[DFT-r2SCAN] Sr2Hg2As3 (C2/m): Hg-site bond length averaged over the 4 nearest neighbours = 2.800 angstrom
[DFT-r2SCAN] Pb2HgZnSe4 (Pm): Hg-site bond length averaged over the 4 nearest neighbours = 2.674 angstrom